Simulation summary

When the etch step (*Si)(*SiH)Si(OH)2 + H2O2(g) → (*Si)Si(OH)3 + *SiH(OH) (H2O2 breaking the Si-Si chain bond; once the site has reacted with 1 H2O) on Si(110) with a single hydrogen atom chemisorbed on each first-layer silicon atom (computational cell spanning 1.25 nm² in the surface plane) is calculated with r2SCAN+rVV10, the outward surface dipole change per cell from before to after the step, with any gas-phase product removed is 0.01 e Å.

When the reaction AlH(CH3)* → AlH* + CH3* on Al/Ru-terminated RuAl(110) is calculated with harmonic transition-state theory on optB88-vdW//rev-vdW-DF2 (remark: the same calculation in rev-vdW-DF2 missed its lab check on barriers), the log₁₀ of the forward rate constant kf (s⁻¹) at 200 °C is -4.0, the log₁₀ of the forward rate constant kf (s⁻¹) at 300 °C is -1.3, the log₁₀ of the forward rate constant kf (s⁻¹) at 400 °C is 0.6 and the log10 of the backward rate constant in site⁻¹ s⁻¹ at 300 °C and unit coverages is 6.1.

When Sn_4/β-Si3N4(10-10) with surface NH2 and NH densities of 4.5 and 4.5 nm⁻², respectively (adsorption only, no surface reaction) is calculated with PBEsol (remark: the same calculation in r2SCAN+rVV10 missed its lab check; may include a change of the surface itself; the flat form isn't level), the flat-lying to heaped or upright conversion energy is -0.15 eV.

When a shorted capacitor of tetragonal (P4mm) KNbO3 (001) between Ir(001) electrodes (16 cation planes thick, ending in NbO2 below and KO above, fcc Ir strained to fit the film, abrupt single-domain model, polarized toward the top interface, at the interface that the polarization points away from) is calculated with r2SCAN+rVV10 (remark: not checked against measurements), the 2D density of O(film)···Ir(electrode) close contacts is 12.7 per nm², the minimum d(O–Ir) across the interface (film O, electrode Ir) is 2.09 Å, the average O–Ir contact length (O in the film, Ir in the electrode) is 2.09 Å, the 2D density of Nb(film)···Ir(electrode) close contacts is 25.4 per nm², the minimum d(Nb–Ir) across the interface (film Nb, electrode Ir) is 2.89 Å and the average Nb–Ir contact length (Nb in the film, Ir in the electrode) is 2.90 Å.

We ran RPBE on r2SCAN+rVV10 geometries on a single Cr atom on unsupported pristine trigonal-prismatic (1H) monolayer WSe2 at 6% equibiaxial tensile strain (remark: not checked against measurements; the top is a crossing of two electronic states) and found that its penetration barrier through the sheet from the most stable site is 1.38 eV.

We ran DD-r2SCAN on the Zn(Ga)–Li(Ga) complex in gallium nitride (GaN) (charge-state-specific ground-state geometry) (remark: the pair may not be bound; not checked against measurements) and found that its ΔV_rel (q = -3, EF = EV) is 4.9 Å^3, its trace of the relaxation volume tensor for q = -3, EF at the CBM is -13.2 Å^3, its dΔE_f/dε for (001) in-plane biaxial strain (positive in tension), q = -3, εF = 0 at the VBM is -30 meV/%, its lowest slope of formation energy vs. tensile strain among defect orientations, uniaxial stress along [100], charge -3, Fermi level at the valence band maximum is -11 meV/% and its maximum strain derivative of the defect formation energy over orientations, uniaxial tension along [100], charge state -3, Fermi level at the VBM is -8 meV/%.

When CH3NCHCCH2 adsorbate on Al/Cu-terminated θ-phase CuAl2(101) is calculated with rev-vdW-DF2, the nearest-neighbour C_ads–Al_surf distance is 2.02 Å, the nearest-neighbour C_ads–Cu_surf distance is 2.02 Å, the nearest-neighbour N_ads–Al_surf distance is 1.90 Å, the max. C-C bond length (adsorbate) is 1.52 Å and the longest intra-adsorbate C-N bond length is 1.46 Å.

When a Zn atom (bonded to 4 O at 1.93 to 2.01 Å) in amorphous In-Zn oxide (In:Zn = 1:5) (defect-free, quenched sample 5) is calculated with HSE06 on r2SCAN geometries (remark: such values missed their lab check; a learned potential made the glass), the ⁶⁷Zn quadrupole coupling constant (C_Q) is -14.8 MHz.

We ran r2SCAN on HSE06 geometries on the Hg(Sn) defect in rutile tin dioxide (charge +1, spin 1/2, about C2h symmetry, nucleus: Sn with 6 O at 2.03 to 2.09 Å, 2.03 Å from the atom with the most spin, mean of 2 alike) (remark: the isotropic part lacks core polarization) and found that its a_iso(¹¹⁹Sn) is 172 MHz and its ¹¹⁹Sn dipolar hyperfine coupling T (A∥ = a_iso + 2T) is -2.22 MHz.

We ran r²SCAN on a Ga atom (bonded to 4 O; 3.74 Å from the defect) at an O vacancy holding one H (charge +1; as H on metal; the missing O was bonded to 1 In, 1 Ga and 1 Zn; nearest metals Ga at 1.9 Å, In at 2.2 Å, Zn at 2.2 Å, Ga at 3.4 Å and Ga at 3.6 Å) in amorphous In-Ga-Zn oxide (In:Ga:Zn = 1:4:1) (remark: such values missed their lab check; a learned potential made the glass) and found that its C_Q(⁷¹Ga) is -11.8 MHz and its asymmetry parameter of the nuclear quadrupole interaction is 0.38.

We ran HSE06 on interstitial O near the interface of SiO2 on the polar faces of 4H-SiC (7.2 Å into the 4H-SiC from interface 1, the Si face, (0001), of 4H-SiC against SiO2, bonded to 1 C + 2 Si at charge +2, bonded to 4 Si at charge -2) (remark: one site in one model; this method missed its lab check) and found that its disproportionation energy U_eff for 2 D^q → D^(q+1) + D^(q−1), q = -1 is -3.23 eV.

When the surface reaction CHC(CF3)(O)O_ads → CHC(CF3)O_ads + O_ads on single-crystal Ir(100) is calculated with rev-vdW-DF2 (remark: this method missed its lab check; the barrier may be too low, as DFT didn't follow the whole path), the forward activation barrier from the adsorbed reactant is 0.15 eV.